rhombohedral Pb4SSe2Te (space group R3m) by DFT (PBEsol) (remark: without LO-TO splitting) -> highest phonon wavenumber at q = 0 (without LO–TO splitting) 195 cm-1
tetragonal Zr2Ni2GaSb (zirconium nickel gallium antimonide) (space group I-42d), (110)-oriented surface, 6.3 Å film by DFT (r2SCAN) -> nearest-neighbor distance averaged over all atoms 2.497 Å, z_max − z_min of the slab's atomic positions 4.631 Å, closest atom–atom distance 2.453 Å
LuHOSe (space group P21/m), (100) surface, 5.1 Å film by DFT (r2SCAN) -> electron affinity χ 2.5 eV
MoSTe (space group P63mc), N substituting for S, 1 in 8 by rev-vdW-DF2 (remark: doubtful: the moment doesn't fit the electron count, so bands are partly filled on this k-mesh) -> total magnetic moment per cell 0.559 μ_B, maximum atom-resolved spin moment 0.101 μ_B
Sc3Te2S2 (space group C2/m) by DFT (PBEsol) -> bulk modulus K 62 GPa
orthorhombic Li2Sr2AsP (space group Pmc21) by PET-OMAD-S (machine-learned potential) -> bulk modulus K 41 GPa
triclinic Cr2TiNbN4 (chromium titanium niobium nitride) (space group P1), Cl atom occupying a N lattice site (site 5 of 8), 1 in 16 by hybrid DFT (HSE06) (remark: doubtful: it includes the strain energy of another functional's geometry) -> substitution energy E_sub 4.7 eV
trigonal Cd3ZnS3Te (space group P3m1) by DFT (r2SCAN) -> ΔE_f -0.7 eV atom⁻¹
tetragonal Cs2AgAuCl2Br4 (space group I4/mmm) by DFT (r2SCAN) -> reciprocal of the direction-averaged inverse hole effective mass 0.325 m_e
SnGe2 (space group C2/m), (100) surface, 6.3 Å film, hydrogen-capped by PBEsol+D3(BJ) -> electron affinity χ 3.6 eV
triclinic thallium antimony disulfide, As atom occupying a S lattice site (site 4 of 4), 1 in 16 by DFT (r2SCAN) (remark: doubtful: it includes the strain energy of another functional's geometry) -> substitution energy E_sub 2.0 eV
hexagonal Hf3RhCoCuAl3 (space group P-6) by DFT (r2SCAN) (remark: doubtful: the average over energy may be far from the value at the Fermi level itself, and can even change the other way) -> DOS within ~0.4 eV of E_F 0.368 states/eV per atom
La2Ni2SbP (space group P-6m2), Cu substituting for Ni (next to 3 Sb), 1 in 8 by WC -> DOS within ~0.4 eV of E_F 0.646 states/eV per atom
Fe2RhAu (space group P4/mmm) by TM -> DOS within ~0.4 eV of E_F 0.747 states/eV per atom, spin polarization around the Fermi energy -36.91 %, maximum atom-resolved spin moment 2.944 μ_B
monoclinic SnGe8Si3 (space group Pm), neutral Si antisite on the Ge site (site 8 of 8), 24-atom cell, from the pure elements by PET-MAD-S 1.6 (machine-learned potential) -> formation energy E_f 0.0 eV
Sb4S2SeTe3 (space group Cm) by GAM -> calculated minimum direct band gap 0.753 eV
rhombohedral Ba2SrCu3As3 (barium strontium copper arsenide) (space group R32) by hybrid DFT (HSE06) -> ΔE_f -0.9 eV atom⁻¹
Pd2Ni2AsP (space group P4mm) by HSEsol -> calculated band gap E_g 0.0 eV
rhombohedral Zr2W2C3 (zirconium tungsten carbide) (space group R-3m), Fe atom occupying a W lattice site, 1 in 8 by HISS -> DOS within ~0.4 eV of E_F 0.199 states/eV per atom, spin polarization around the Fermi energy 0.95 %, total magnetic moment per cell 2.97 μ_B, maximum atom-resolved spin moment 3.203 μ_B
SrPt2Si (space group P6222) by DFT (r2SCAN) -> volume 20 Å^3/atom
tetragonal Ba5Mg intermetallic (space group P4/mmm) by r2SCAN+D3(BJ) -> DOS within ~0.2 eV of E_F 1.593 states/eV per atom
HfAg4Zn5 (space group P4/mmm) by PET-MAD-S 1.6 (machine-learned potential) -> elastic stiffness c44 64.83 GPa, polycrystalline Poisson's ratio ν (Hill average) 0.367, longitudinal wave speed c_L in a polycrystal 3.664 km s⁻¹, polycrystalline shear wave velocity 1.681 km s⁻¹, Debye temperature from elastic constants 224.0 K
trigonal TaMoCN (space group P-3m1), B atom occupying a C lattice site, 1 in 8 by BLYP -> DOS within ~0.4 eV of E_F 0.329 states/eV per atom
KFeAgF6 (space group C2) by PET-OMat-S (machine-learned potential) -> min. optical phonon freq. at Γ (imag. as negative) 62.08 cm-1